First-principles data

- Rh (rhodium metal), V_Rh-mediated W_Rh diffusion, path: the lowest for long-range travel: PBEsol (remark: a rival form or path lies close; this method missed its lab check) migration volume (positive if pressure raises the barrier) 1.9 Å^3, biaxial strain sensitivity of the activation energy for migration, (111) plane, tension positive, signed minimum over orientations -60 meV/%, strain derivative of the migration barrier for biaxial strain in the (111) plane (tensile positive), maximum over orientations -45 meV/%, lowest (signed) strain coefficient of the migration energy among orientations, under uniaxial tension along [100] -123 meV/%, maximum strain derivative of the migration barrier over orientations, uniaxial stress along [100] (tensile strain positive) 41 meV/%
- CuAu-I ordered InGaAs2 (space group P-4m2), O diffusing interstitially, an ordered alloy, path: the lowest for long-range travel within one plane, charge 0: HSE06 (remark: a rival form or path lies close; not checked against measurements) migration volume (positive if pressure raises the barrier) 0.6 Å^3, strain derivative of the migration barrier for biaxial strain in the (001) plane (tensile positive) -39 meV/%, slope of the migration barrier with tensile strain under uniaxial stress along [100] of the tetragonal cell -19 meV/%